Calculated properties

AgAl7 in Pmmm was studied in PBEsol, where its bulk modulus B0 equals 87 GPa. Within PBEsol, AlNaS₂ in P3̄m1, trigonal is found to have a bulk modulus B0 of 63 GPa.